Calculated properties

Formula  Symmetry  Case  Functional  Remark  Result
wurtzite MgTe  P6_3mc  CB electrons  r2SCAN+SOC  -  Seebeck coefficient at 900 K (doping 1e+18 per cm³) -530 μV/K; Seebeck coefficient at 900 K (doping 1e+19 per cm³) -346 μV/K; Seebeck coefficient at 900 K (doping 1e+20 per cm³) -227 μV/K; Seebeck coefficient at 900 K (doping 1e+21 per cm³) -136 μV/K
CsSb2S4  P-1  CB electrons  r2SCAN+SOC  -  Seebeck coefficient at 900 K (doping 1e+18 per cm³) -619 μV/K; Seebeck coefficient at 900 K (doping 1e+19 per cm³) -421 μV/K; Seebeck coefficient at 900 K (doping 1e+20 per cm³) -227 μV/K; Seebeck coefficient at 900 K (doping 1e+21 per cm³) -69 μV/K
YAgZnF6  P-31c  electrons  HSE06+SOC  -  Seebeck coefficient at 900 K (doping 1e+18 per cm³) -561 μV/K; Seebeck coefficient at 900 K (doping 1e+19 per cm³) -364 μV/K; Seebeck coefficient at 900 K (doping 1e+20 per cm³) -180 μV/K
YCuPb  P6_3mc  CB electrons  r2SCAN+SOC  The undoped crystal's own electrons and holes change the coefficient by 10 μV/K or more up to 10²¹ per cm³ at 300 K, up to 10²¹ at 600 K and up to 10²¹ at 900 K, and the second set's often at heavier doping and lower temperature too. Those values hang on the overlap, and on giving electrons and holes the same relaxation time. r2SCAN can close a real gap. HSE06 gives these bands no gap  Seebeck coefficient at 900 K (doping 1e+18 per cm³) -35 μV/K; Seebeck coefficient at 900 K (doping 1e+19 per cm³) -35 μV/K; Seebeck coefficient at 900 K (doping 1e+20 per cm³) -37 μV/K; Seebeck coefficient at 900 K (doping 1e+21 per cm³) -44 μV/K
KCd(CO3)F  P-6c2  hole-type charge carriers  r2SCAN+SOC  The holes are so heavy that they may hop rather than move in bands, which the calculation assumes  Seebeck coefficient at 900 K (doping 1e+18 per cm³) 869 μV/K; Seebeck coefficient at 900 K (doping 1e+19 per cm³) 670 μV/K; Seebeck coefficient at 900 K (doping 1e+20 per cm³) 472 μV/K; Seebeck coefficient at 900 K (doping 1e+21 per cm³) 271 μV/K
Rb3PdF5  P4/mbm  hole-type charge carriers  HSE06+SOC  The holes are so heavy that they may hop rather than move in bands, which the calculation assumes  Seebeck coefficient at 900 K (doping 1e+18 per cm³) 857 μV/K; Seebeck coefficient at 900 K (doping 1e+19 per cm³) 659 μV/K; Seebeck coefficient at 900 K (doping 1e+20 per cm³) 461 μV/K; Seebeck coefficient at 900 K (doping 1e+21 per cm³) 260 μV/K
BiN2F3  P2_1/m  hole-type charge carriers  r2SCAN+SOC  -  Seebeck coefficient at 900 K (doping 1e+18 per cm³) 802 μV/K; Seebeck coefficient at 900 K (doping 1e+19 per cm³) 604 μV/K; Seebeck coefficient at 900 K (doping 1e+20 per cm³) 406 μV/K; Seebeck coefficient at 900 K (doping 1e+21 per cm³) 207 μV/K
AgIn3Se5  P1  hole-type charge carriers  r2SCAN+SOC  The undoped crystal's own electrons and holes change the coefficient by 10 μV/K or more up to 10¹⁸ per cm³ at 900 K, and the second set's often at heavier doping and lower temperature too. Those values hang on the gap, and on giving electrons and holes the same relaxation time. r2SCAN usually makes a gap too narrow. HSE06 gives these bands a gap of 1.28 eV  Seebeck coefficient at 900 K (doping 1e+18 per cm³) 479 μV/K; Seebeck coefficient at 900 K (doping 1e+19 per cm³) 501 μV/K; Seebeck coefficient at 900 K (doping 1e+20 per cm³) 311 μV/K; Seebeck coefficient at 900 K (doping 1e+21 per cm³) 141 μV/K
alpha-Zn3(BO3)(PO4)  -  hole-type charge carriers  r2SCAN+SOC  -  Seebeck coefficient at 900 K (doping 1e+18 per cm³) 788 μV/K; Seebeck coefficient at 900 K (doping 1e+19 per cm³) 589 μV/K; Seebeck coefficient at 900 K (doping 1e+20 per cm³) 391 μV/K; Seebeck coefficient at 900 K (doping 1e+21 per cm³) 193 μV/K
AgCuS  Pnma  electrons  HSE06+SOC  -  Seebeck coefficient at 900 K (doping 1e+18 per cm³) -659 μV/K; Seebeck coefficient at 900 K (doping 1e+19 per cm³) -467 μV/K; Seebeck coefficient at 900 K (doping 1e+20 per cm³) -285 μV/K; Seebeck coefficient at 900 K (doping 1e+21 per cm³) -137 μV/K
Ca2BN2F  Pnma  hole-type charge carriers  HSE06+SOC  -  Seebeck coefficient at 900 K (doping 1e+18 per cm³) 662 μV/K; Seebeck coefficient at 900 K (doping 1e+19 per cm³) 464 μV/K; Seebeck coefficient at 900 K (doping 1e+20 per cm³) 269 μV/K; Seebeck coefficient at 900 K (doping 1e+21 per cm³) 98 μV/K
Ag2MgSiTe4  I-42m  hole-type charge carriers  r2SCAN+SOC  The undoped crystal's own electrons and holes change the coefficient by 10 μV/K or more up to 10¹⁸ per cm³ at 900 K, and the second set's often at heavier doping and lower temperature too. Those values hang on the gap, and on giving electrons and holes the same relaxation time. r2SCAN usually makes a gap too narrow. HSE06 gives these bands a gap of 1.22 eV  Seebeck coefficient at 900 K (doping 1e+18 per cm³) 512 μV/K; Seebeck coefficient at 900 K (doping 1e+19 per cm³) 460 μV/K; Seebeck coefficient at 900 K (doping 1e+20 per cm³) 277 μV/K; Seebeck coefficient at 900 K (doping 1e+21 per cm³) 131 μV/K
defect chalcopyrite HgGa2Se4  I-4  electrons  r2SCAN+SOC  -  Seebeck coefficient at 900 K (doping 1e+18 per cm³) -403 μV/K; Seebeck coefficient at 900 K (doping 1e+19 per cm³) -216 μV/K; Seebeck coefficient at 900 K (doping 1e+20 per cm³) -94 μV/K
BaMgAs2  Fmm2  CB electrons  r2SCAN+SOC  The undoped crystal's own electrons and holes change the coefficient by 10 μV/K or more up to 10¹⁹ per cm³ at 300 K, up to 10¹⁹ at 600 K and up to 10²⁰ at 900 K, and the second set's often at heavier doping and lower temperature too. Those values hang on the gap, and on giving electrons and holes the same relaxation time. r2SCAN usually makes a gap too narrow. HSE06 gives these bands a gap of 0.12 eV  Seebeck coefficient at 900 K (doping 1e+18 per cm³) -106 μV/K; Seebeck coefficient at 900 K (doping 1e+19 per cm³) -106 μV/K; Seebeck coefficient at 900 K (doping 1e+20 per cm³) -101 μV/K
BaZrO3  Imma  hole-type charge carriers  HSE06+SOC  -  Seebeck coefficient at 900 K (doping 1e+18 per cm³) 848 μV/K; Seebeck coefficient at 900 K (doping 1e+19 per cm³) 650 μV/K; Seebeck coefficient at 900 K (doping 1e+20 per cm³) 451 μV/K; Seebeck coefficient at 900 K (doping 1e+21 per cm³) 253 μV/K
Ba3Si2P4  C2/c  hole-type charge carriers  HSE06+SOC  -  Seebeck coefficient at 900 K (doping 1e+18 per cm³) 677 μV/K; Seebeck coefficient at 900 K (doping 1e+19 per cm³) 502 μV/K; Seebeck coefficient at 900 K (doping 1e+20 per cm³) 305 μV/K; Seebeck coefficient at 900 K (doping 1e+21 per cm³) 117 μV/K
Ag2BeSnSe4  I-4  CB electrons  HSE06+SOC  -  Seebeck coefficient at 900 K (doping 1e+18 per cm³) -412 μV/K; Seebeck coefficient at 900 K (doping 1e+19 per cm³) -226 μV/K; Seebeck coefficient at 900 K (doping 1e+20 per cm³) -109 μV/K
InSbSe3  Cmc2_1  CB electrons  HSE06+SOC  -  Seebeck coefficient at 900 K (doping 1e+18 per cm³) -217 μV/K; Seebeck coefficient at 900 K (doping 1e+19 per cm³) -324 μV/K; Seebeck coefficient at 900 K (doping 1e+20 per cm³) -170 μV/K; Seebeck coefficient at 900 K (doping 1e+21 per cm³) -97 μV/K
L12 ZrPt3  Pm-3m  electrons  HSE06+SOC  -  Seebeck coefficient at 900 K (doping 1e+18 per cm³) -11 μV/K; Seebeck coefficient at 900 K (doping 1e+19 per cm³) -11 μV/K; Seebeck coefficient at 900 K (doping 1e+20 per cm³) -13 μV/K; Seebeck coefficient at 900 K (doping 1e+21 per cm³) -30 μV/K
SrZr(BO3)2  R-3  hole-type charge carriers  HSE06+SOC  -  Seebeck coefficient at 900 K (doping 1e+18 per cm³) 829 μV/K; Seebeck coefficient at 900 K (doping 1e+19 per cm³) 630 μV/K; Seebeck coefficient at 900 K (doping 1e+20 per cm³) 432 μV/K; Seebeck coefficient at 900 K (doping 1e+21 per cm³) 235 μV/K
Y2CF2  P-3m1  hole-type charge carriers  HSE06+SOC  -  Seebeck coefficient at 900 K (doping 1e+18 per cm³) 858 μV/K; Seebeck coefficient at 900 K (doping 1e+19 per cm³) 659 μV/K; Seebeck coefficient at 900 K (doping 1e+20 per cm³) 461 μV/K; Seebeck coefficient at 900 K (doping 1e+21 per cm³) 266 μV/K
AgMg2InS4  I-42m  hole-type charge carriers  HSE06+SOC  -  Seebeck coefficient at 900 K (doping 1e+18 per cm³) 814 μV/K; Seebeck coefficient at 900 K (doping 1e+19 per cm³) 615 μV/K; Seebeck coefficient at 900 K (doping 1e+20 per cm³) 417 μV/K; Seebeck coefficient at 900 K (doping 1e+21 per cm³) 224 μV/K
AuO  C2/c  CB electrons  r2SCAN+SOC  The undoped crystal's own electrons and holes change the coefficient by 10 μV/K or more up to 10²¹ per cm³ at 300 K, up to 10²¹ at 600 K and up to 10²¹ at 900 K, and the second set's often at heavier doping and lower temperature too. Those values hang on the overlap, and on giving electrons and holes the same relaxation time. r2SCAN can close a real gap. HSE06 gives these bands a gap of 0.08 eV  Seebeck coefficient at 900 K (doping 1e+18 per cm³) -5 μV/K; Seebeck coefficient at 900 K (doping 1e+19 per cm³) -6 μV/K; Seebeck coefficient at 900 K (doping 1e+20 per cm³) -10 μV/K; Seebeck coefficient at 900 K (doping 1e+21 per cm³) -47 μV/K
La5AgSe8  I-4  hole-type charge carriers  HSE06+SOC  -  Seebeck coefficient at 900 K (doping 1e+18 per cm³) 734 μV/K; Seebeck coefficient at 900 K (doping 1e+19 per cm³) 536 μV/K; Seebeck coefficient at 900 K (doping 1e+20 per cm³) 337 μV/K; Seebeck coefficient at 900 K (doping 1e+21 per cm³) 140 μV/K